Q: What does r2SCAN+rVV10 with HSE06 band edges give for P63mc PbI2(0001) [4H polytype] on Pm-3m CsCl(110)?
A: The valence band offset E_v(PbI2) − E_v(CsCl) is 0.123 eV and the conduction band offset E_c(PbI2) − E_c(CsCl) is -4.27 eV.